Calculated properties

Crystal & Space group & Case & Functional & Remark & Result \\
\hline
BeHgGeS$_4$ & No. 82 & at the lattice parameters of BeHgGeSe$_4$ & PBEsol & - & lowest zone-center optical phonon frequency (negative if imaginary) 48.18 1/cm \\
GeSi4C & Imm2 & - & PBEsol & - & computed bandgap 0.00 eV \\
Nb2SnS3Se3 & P3m1 & - & r2SCAN+D3(BJ) & - & electronic density of states near the Fermi level (within about 0.2 eV) 0.476 states/eV per atom \\
Nb4GeSiN2 & P-6m2 & - & PBEsol & - & E$_{form}$ -0.83 eV per atom \\
InGeGaSe3 & Fmm2, orthorhombic & - & r²SCAN & - & atomic volume 23.2 Å3/atom \\
Cd5S3Te2 & Imm2 & - & revTPSS & doubtful: it includes the strain energy of another functional's geometry & E$_{form}$ -0.46 eV per atom \\
Nb$_3$AlC & No. 221 & - & r²SCAN & - & E$_{form}$ -0.26 eV per atom \\
SiS2 & P3221 & at 1.5 GPa & LDA & - & lowest zone-center optical phonon frequency (negative if imaginary) 67.64 1/cm; mean high-frequency relative permittivity 6.859; long-wavelength refractive index n$_∞$ averaged over polarisation directions 2.619; birefringence Δn (n$_e$ − n$_o$) 0.188 \\